Simulation summary

CHf3N2 (P-3m1, No. 164) was studied in PBEsol, where its density of electronic states g(E) within roughly 0.4 eV on either side of the Fermi level equals 0.259 states/eV per atom, its Hill shear modulus equals 192.1 GPa, its modulus of elasticity (Hill average) equals 468.2 GPa, its elastic modulus C11 equals 523.7 GPa, its elastic modulus C12 equals 144.4 GPa and its elastic modulus C13 equals 166.6 GPa.
Within optB88-vdW, a Cu_Zn center in Ag3Zn (P63/mmc, No. 194) (16.7% Cu-doped) (remark: doubtful) is found to have a density of electronic states g(E) within roughly 0.4 eV on either side of the Fermi level of 0.266 states/eV per atom.
GeMnPd (P-62m, No. 189) was studied in AM05, where its density of electronic states g(E) within roughly 0.4 eV on either side of the Fermi level equals 0.424 states/eV per atom, its spin polarization around the Fermi energy equals -43.22 % and its largest atomic spin magnetic moment equals 3.313 Bohr magnetons.
A Se_P center (next to 6 Os and 3 Zr) in OsPZr (P31m, No. 157) (1/9 substitution) was studied in LAK (remark: doubtful: the average over energy may be far from the value at the Fermi level itself, and can even change the other way), where its density of electronic states g(E) within roughly 0.4 eV on either side of the Fermi level equals 0.411 states/eV per atom.
Within LDA, a neutral Va_Pd center in Ni2Pd (P-3m1, No. 164) (supercell of 27 atoms) is found to have a density of electronic states g(E) within roughly 0.4 eV on either side of the Fermi level of 1.576 states/eV per atom, a spin polarization around the Fermi energy of -60.38 %, a total magnetic moment per cell of 14.79 Bohr magnetons and a largest atomic spin magnetic moment of 0.766 Bohr magnetons.
A neutral Si vacancy (site 5 of 6) in Ti2TaNbSi8 (Cm) (24-atom cell) was studied in r2SCAN, where its density of electronic states g(E) within roughly 0.4 eV on either side of the Fermi level equals 0.278 states/eV per atom.
Hf4Se3Te5 (P3m1) was studied in LDA, where its density of electronic states g(E) within roughly 0.4 eV on either side of the Fermi level equals 0.243 states/eV per atom.
Cu4ZrPd3 (Im-3m) was studied in PBE, where its density of electronic states g(E) within roughly 0.4 eV on either side of the Fermi level equals 0.436 states/eV per atom.
Within revTPSS, a neutral Va_W center in hP12-tungsten diboride (P63/mmc, No. 194) (supercell of 48 atoms) is found to have a density of electronic states g(E) within roughly 0.4 eV on either side of the Fermi level of 0.265 states/eV per atom.
A neutral Hf_Ti center in CHfNTi (R3m, No. 160) (supercell of 28 atoms) was studied in MS2, where its density of electronic states g(E) within roughly 0.4 eV on either side of the Fermi level equals 0.272 states/eV per atom.
Within PBEsol, La substituting for Ba in Ba3Ac (P63/mmc) (1 in 18) is found to have a density of electronic states g(E) within roughly 0.4 eV on either side of the Fermi level of 1.685 states/eV per atom.
N4Nb3V (P-6m2, No. 187) was studied in LAK, where its density of electronic states g(E) within roughly 0.4 eV on either side of the Fermi level equals 0.233 states/eV per atom.